Simulation summary

We ran DFT (PBE) on the titanium vanadium molybdenum nitride TiV2MoN4 in P3m1, trigonal (P3m1 order with 4% unlike pairs) (remark: doubtful: it includes the strain energy of another functional's geometry) and found that its energy per atom referenced to the P3m1-ordered phase with 9% unlike pairs is 5.510 meV atom⁻¹.